interstitial H near the interface of amorphous SiO2 on amorphous InGaZnO4, 0.3 Å into the amorphous SiO2 from interface 2, bonded to 1 O at charge +1, bonded to 1 In + 1 Zn at charge -1; TASK (remark: one site in one model; a metastable level in HSE06; the H stays a proton, with its electrons on the stack's own atoms; a charge may be bound only by the small cell; the same calculation in HSE06 missed its lab check); (0/-1) charge transition level above the VBM of amorphous InGaZnO4 1.84 eV
interstitial O near the a-Al2O3/a-InGaZnO4 interface, within amorphous InGaZnO4, 0.5 Å off interface 1, attached to 1 O in charge state q = +2, to 2 Ga and 1 Zn in charge state q = -2; r²SCAN (remark: one site in one model; the glass itself may hold the carrier; includes a wider rearrangement of the stack; the defect moves or rebonds away from this site; not converged with the cell's size; the same calculation in HSE06 missed its lab check); (0/-2) charge transition level above the VBM of amorphous InGaZnO4 0.46 eV